HfF4(100) with a single HfF4 unit added, reaction HfBr* + F* + HBr(g) → HfBr2* + HF(g) at the added Hf atom (originally bonded to 6 F), A = 1.52 nm² per surface cell
functional: ωB97M-V//r2SCAN+rVV10
remark: not checked against measurements
reaction energy of the ligand's uptake: 0.27 eV

(100) surface of β-ZrF4 with one ZrF4 unit added, reaction ZrCl3* + F* + SiCl4(g) → ZrCl4* + SiFCl3(g) at the added Zr atom (originally bonded to 6 F), A = 1.54 nm² per surface cell
functional: HSE06-D3(BJ)//r2SCAN+rVV10
remark: not checked against measurements; a state may be metastable
reaction energy of the ligand's uptake: -0.19 eV

amorphous form of AlF3, reaction AlBr* + F* + SiBr4(g) → AlBr2* + SiFBr3(g) at a top Al atom (originally bonded to 5 F), A = 1.39 nm² per surface cell
functional: rev-vdW-DF2//r2SCAN+rVV10
remark: not checked against measurements; one site of one small amorphous model
reaction energy of the ligand's uptake: 0.00 eV

fluorinated monoclinic HfO2(-111), with 18.3 F per nm², reaction Hf(CH3CN)* + CH3CN(g) → Hf(CH3CN)2* at a top Hf atom (originally bonded to already come out onto the surface, 6.3 Å from its site, and has 6 F), in a rebuilt form of the surface, 1.31 nm² cell
functional: ωB97M-V//r2SCAN+rVV10
remark: not checked against measurements; the surface has many rebuilt forms, and lower ones may exist; the surface is metastable, as it has a lower form
reaction energy of the ligand's uptake: -1.63 eV

fluorinated wurtzite ZnO(10-10), with 11.9 F per nm², reaction Zn* + CH3CN(g) → Zn(CH3CN)* at a top Zn atom (originally bonded to 4 F and 1 O), 1.34 nm² cell
functional: r2SCAN+rVV10
remark: not checked against measurements; the surface is metastable, as it has a lower form
reaction energy of the ligand's uptake: -1.01 eV

(0001) surface of cobalt with one adatom, reaction CoCl2* + PMe3(g) → CoCl2(PMe3)* at the added Co atom (originally bonded to 3 Co), A = 1.31 nm² per surface cell
functional: rev-vdW-DF2//r2SCAN+rVV10
remark: not checked against measurements; a state may be metastable
reaction energy of the ligand's uptake: -1.69 eV

fluorinated α-Al2O3(0001), with 15.3 F per nm², reaction Al(CH3CN)* + CH3CN(g) → Al(CH3CN)2* at a top Al atom (originally bonded to 3 O and 3 F), 1.37 nm² cell
functional: rev-vdW-DF2//r2SCAN+rVV10
remark: not checked against measurements; a state may be metastable
reaction energy of the ligand's uptake: -1.04 eV

GaF3(01-12) at its fivefold site, reaction Ga* + F* + CH4(g) → Ga(CH3)* + HF(g) at a top Ga atom (originally bonded to 5 F), 2.01 nm² cell
functional: r2SCAN+rVV10
remark: not checked against measurements; a state may be metastable
reaction energy of the ligand's uptake: 1.58 eV

amorphous AlOF, reaction Al* + F* + H(Me2amd)(g) → Al(Me2amd)* + HF(g) (Me2amd = N,N'-dimethylacetamidinate) at a top Al atom (originally bonded to 4 F and 2 O), in a rebuilt form of the surface, 1.39 nm² cell
functional: RPBE//r2SCAN+rVV10
remark: not checked against measurements; one site of one small amorphous model
reaction energy of the ligand's uptake: 0.69 eV

Ru(0001) with an adatom, reaction Ru* + HCOOH(g) → Ru(HCOO)* + 0.5 H2(g) at the added Ru atom (originally bonded to 3 Ru), 1.57 nm² cell
functional: rev-vdW-DF2//r2SCAN+rVV10
remark: not checked against measurements; its electronic state is in doubt
reaction energy of the ligand's uptake: -1.38 eV

NiF2(110), reaction Ni* + F* + Al(CH3)3(g) → Ni(CH3)* + AlF(CH3)2(g) at a top Ni atom (originally bonded to 5 F), A = 1.20 nm² per surface cell
functional: HSE06-D3(BJ)//r2SCAN+rVV10
remark: not checked against measurements
reaction energy of the ligand's uptake: 0.27 eV

(-111) crystal plane of beta-phase ZrF4, as a surface, reaction Zr* + F* + Ga(NMe2)3(g) → Zr(NMe2)* + GaF(NMe2)2(g) at a top Zr atom (originally bonded to 6 F), A = 1.80 nm² per surface cell
functional: ωB97M-V//r2SCAN+rVV10
remark: not checked against measurements
reaction energy of the ligand's uptake: 0.12 eV

fluorine-terminated m-HfO2(-111) with a F surface density of 18.3 nm⁻², reaction HfH* + F* + SiH4(g) → HfH2* + SiH3F(g) at a top Hf atom (originally bonded to already come out onto the surface, 6.3 Å from its site, and has 6 F), 1.31 nm² cell of a rebuilt version of the surface
functional: HSE06-D3(BJ)//r2SCAN+rVV10
remark: not checked against measurements; the surface has many rebuilt forms, and lower ones may exist; the surface is metastable, as it has a lower form
reaction energy of the ligand's uptake: 0.87 eV

LaF3(0001), reaction La(acac)2* + F* + Hacac(g) → La(acac)3* + HF(g) at a top La atom (originally bonded to 9 F), A = 1.33 nm² per surface cell
functional: ωB97M-V//r2SCAN+rVV10
remark: not checked against measurements; a state may be metastable
reaction energy of the ligand's uptake: 0.28 eV

fluorinated anatase TiO2(101), with 10.3 F per nm², reaction Ti(acac)3* + F* + Sn(acac)2(g) → Ti(acac)4* + SnF(acac)(g) at a top Ti atom (originally bonded to 4 O and 2 F), 1.16 nm² cell
functional: HSE06-D3(BJ)//r2SCAN+rVV10
remark: not checked against measurements; a state may be metastable; crowded by its periodic images
reaction energy of the ligand's uptake: 0.43 eV

InF3(01-12), reaction In(OCH3)2* + F* + CH3OH(g) → In(OCH3)3* + HF(g) at a top In atom (originally bonded to 6 F), A = 1.17 nm² per surface cell
functional: ωB97M-V//r2SCAN+rVV10
remark: not checked against measurements
reaction energy of the ligand's uptake: 0.27 eV